{"compound": "ordered In₀.₅Ga₀.₅", "space_group": "P4/mmm", "method": "DFT-PBEsol", "elastic constant C33 [GPa]": 60.12, "elastic constant C44 [GPa]": 14.00, "Poisson's ratio (Hill average)": 0.429, "longitudinal speed of sound in a polycrystal [km/s]": 2.934, "transverse speed of sound in a polycrystal [km/s]": 1.032, "elastic Debye temperature [K]": 125.1}
{"compound": "Y₂ZnSi₂", "space_group": "Immm", "method": "HSE12s", "density of states within about 0.2 eV of the Fermi level [states/eV per atom]": 0.555}
{"compound": "Al2NP", "space_group": "P3m1", "system": "at 5 GPa", "method": "r²SCAN+D3(BJ)", "volume [Å³/atom]": 14}
{"compound": "PtPd₆Cu", "space_group": "Fm3̄m", "method": "SevenNet-l3i5 (machine-learned potential)", "shear modulus (Hill average) [GPa]": 53.26, "Young's modulus (Hill average) [GPa]": 144.5, "elastic constant C11 [GPa]": 203.8, "elastic constant C12 [GPa]": 150.4, "elastic constant C44 [GPa]": 84.27, "Poisson's ratio (Hill average)": 0.357}
{"compound": "Ta₆C₅", "space_group": "C2/m", "system": "(001)-plane biaxial strain: +2%", "method": "DFT-PBEsol", "density of states within about 0.4 eV of the Fermi level [states/eV per atom]": 0.320, "energy relative to the unstrained cell [meV/atom]": 15.23, "mean in-plane stress, positive in tension [GPa]": 10.06}
{"compound": "ordered Ba₀.₅Sr₀.₅Ga₂O₄", "space_group": "F4̄3m", "method": "HISS", "calculated band gap [eV]": 4.1}
{"compound": "BaAu", "space_group": "R3̄m", "method": "LAK", "formation energy [eV/atom]": -0.7}
{"compound": "KAgZnS₂", "space_group": "P2/c", "method": "mTASK", "mean electron effective mass [m_e]": 0.75}
{"compound": "GaAl₄N₂As₃", "space_group": "I4̄m2", "system": "fixed GaAl₄N₂P₃ cell", "method": "TM", "calculated band gap [eV]": 0.0}
{"compound": "ordered W₀.₃₇₅Mo₀.₆₂₅", "space_group": "Im3̄m", "method": "DFT-PBEsol", "bulk modulus [GPa]": 299}
{"compound": "alpha-TiPt", "system": "(001)-plane biaxial strain: -1%", "method": "DFT-r2SCAN", "remark": "without LO-TO splitting", "highest zone-center phonon frequency [cm-1]": 268}
{"compound": "ordered Mg₀.₅Zn₀.₅S₀.₇₅Te₀.₂₅", "space_group": "Amm2", "system": "-3.6% [010] uniaxial strain, lateral dimensions fixed", "method": "DFT-r2SCAN", "lowest optical phonon at the zone centre (negative if imaginary) [cm⁻¹]": 47.44, "mean electronic relative permittivity": 5.087, "long-wavelength refractive index (mean over directions)": 2.255}